Simulation summary

Compound; Symmetry; System; Theory; Result
InCaAsO5; P2_12_12_1; -; the learned potential PET-MAD, at its own relaxed structure and not DFT's; "V0 (MLIP-relaxed structure) 13.76 A^3/atom; formation energy ΔEf with structures relaxed and evaluated by a machine-learned interatomic potential -2.081 eV per atom; MLIP energy above competing phases (MLIP-relaxed structures) 61 meV atom⁻¹"
V3Nd2O10; I4/mmm; (001) slab; r2SCAN; surface energy σ 0.04 J/m²
Rh2Ru2Cr; I4/mmm; -; r2SCAN; "crystallographic density Dx 11.28 g cm⁻³; energy above the convex hull of competing phases 63 meV atom⁻¹; atomisation energy per atom 5.42 eV per atom; DOS at EF 0.80 per eV per atom"
SrP2Se6; P2_1; -; r2SCAN; formation energy -0.59 eV per atom
Hf3ScN5; Cmcm; -; r2SCAN; volume 12.0 A^3/atom
Rh3Mg; Imm2; -; r2SCAN; volume 14.1 A^3/atom
ZnSbCl7; P-1; -; r²SCAN+rVV10; volume 25.1 A^3/atom
GaHgAsTe; P3m1; -; r2SCAN; net magnetization 0.00 μB/atom
HfFe4Al8; I4/mmm; -; r2SCAN; "crystallographic density Dx 5.64 g cm⁻³; energy above the convex hull of competing phases -38 meV atom⁻¹; atomisation energy per atom 4.49 eV per atom; DOS at EF 0.41 per eV per atom"
BaRh2Si2; I4/mmm; -; r2SCAN; bulk modulus B0 77 GPa
Al7Cu25; Fm-3m; -; r2SCAN; "crystallographic density Dx 7.68 g cm⁻³; atomisation energy per atom 3.98 eV per atom; DOS at EF 0.287 per eV per atom"
ReMoTaHf3Ba6O18; Pm; -; r2SCAN; net magnetization 0.00 μB/atom